crystal & system & functional & remark & k$_B$ T² d ln k$_{des}$/dT for molecular desorption at 250 °C [eV] & log10 of the rate coefficient for molecular desorption in s⁻¹ at 150 °C & log10 of the rate coefficient for molecular desorption in s⁻¹ at 250 °C & log10 of the rate coefficient for molecular desorption in s⁻¹ at 350 °C \\
\hline
a-HfO$_2$ slab with 6.7 surface OH per nm² & HfCl4 adsorbed on a full inhibitor layer of butyltrihydroxysilane (bound by Si(nBu)(OH)3 + OH* → SiC4H11O3* + H2O; 4.2 per nm²), less one molecule per cell,, supercell area of 1.19 nm² & transition-state theory on rev-vdW-DF2//r2SCAN+rVV10 & not checked against measurements; one patch of a glass that a learned potential made; the reference layer relaxed to a lower form; with estimated vibrations & 1.37 & 1.0 & 4.1 & 6.2 \\